- CaCoSc2SbI4 [R3m], (0001) facet, ISPIN = 1: r2SCAN+rVV10 specific surface energy 0.10 J m-2
- CuSn2As3 [Cc], (100) facet: r2SCAN+rVV10 specific surface energy 0.78 J m-2